Simulation summary

We ran hybrid DFT (HSE06) on Mg on Hf's site next to N on O's site in HfO2 (space group Pca21) (charge +2, spin 1/2, on the O site with 3 Hf at a mean 2.10 Å, about C1 symmetry, nucleus: Hf with 6 O at 2.05 to 2.22 Å and 1 N at 2.31 Å, 2.31 Å from the atom with the most spin) (remark: the electron may be partly the host's own; the isotropic part lacks core polarization) and found that its ¹⁷⁷Hf isotropic hyperfine parameter a_iso is -7.38 MHz and its ¹⁷⁷Hf anisotropic hyperfine parameter b (A∥ = a + 2b) is 1.10 MHz. We ran r2SCAN on HSE06 geometries on a Sr–vacancy defect pair (Sr_Hf–v_O) in ordered Hf0.5Zr0.5O2 (space group Pc) (polar orthorhombic phase, Hf and Zr in alternate (001) planes, charge +1, spin 1/2, on the O site with 2 Hf and 1 Zr at a mean 2.11 Å, about C1 symmetry, nucleus: Hf with 8 O at 2.05 to 2.83 Å, 2.83 Å from the atom with the most spin) (remark: this charge is never the stable one; the isotropic part lacks core polarization) and found that its ¹⁷⁷Hf isotropic hyperfine parameter a_iso is -8.54 MHz and its ¹⁷⁷Hf anisotropic hyperfine parameter b (A∥ = a + 2b) is -0.40 MHz.